Computed values

Formula  Symmetry  System  Method  Remark  Transition-state energy for splitting H2 in RPBE [eV]  Energy of H2's fragments side by side in RPBE [eV]
CsCl-type RuSi  Pm-3m  (110) surface  RPBE  on (110), next to Ru  0.12  0.09